First-principles data

Mg4Sb2O in I4/mmm was studied in r2SCAN, where its electron effective mass in the ab plane equals 0.34 m0 and its effective mass of electrons along the crystallographic c axis equals 0.18 m0. Within r2SCAN, potassium perrhenate in I41/a is found to have an electron effective mass in the ab plane of 2.8 m0 and an effective mass of electrons along the crystallographic c axis of 6.0 m0.